DFT results

GaIr2Sc3 (P4/mmm, tetragonal) by HSE → bulk modulus B0 136 GPa
TiNbAu (P-3m1) by PET-OMAD-S (machine-learned potential) → bulk modulus B0 155 GPa
Fe2CoIr6 (P-31m) by GGA-PBEsol → bulk modulus B0 312 GPa
BTaO4 (F-43m, cubic) by GGA-PBEsol → bulk modulus B0 138 GPa
InTaTiC (P6_3mc, hexagonal) by PET-OMat-S (machine-learned potential) → bulk modulus B0 141 GPa
GaCuHf2 (Fm-3m, cubic) by PET-MAD-S 1.6 (machine-learned potential) → bulk modulus B0 122 GPa
CuAu3Ag8 (C2/m) by GGA-PBEsol → bulk modulus B0 136 GPa
Cu4AgCa (F-43m, cubic) by GGA-PBEsol → bulk modulus B0 105 GPa
Cd6Se3TeS2 (P31m, trigonal) by HISS → bulk modulus B0 55 GPa
AuRb3Cl2 (Immm, orthorhombic) by GGA-PBEsol → bulk modulus B0 14 GPa
ordered Ga2GeTe0.5Se0.5 (I-4, tetragonal) by PET-MAD-S 1.6 (machine-learned potential) → bulk modulus B0 57 GPa
Y3MgN (Pm-3m, cubic) by GGA-PBEsol → bulk modulus B0 77 GPa
TiCrSi3C5 (P3m1, trigonal) by PET-OMat-S (machine-learned potential) → bulk modulus B0 181 GPa
Sn2As2STe4 (P-3m1, trigonal) by rVV10 → bulk modulus B0 41 GPa
PbRu2Cr (R-3m, rhombohedral) by GGA-PBEsol → bulk modulus B0 212 GPa
Be2Cd3S3Te2 (R3m) by PET-OMat-S (machine-learned potential) → bulk modulus B0 50 GPa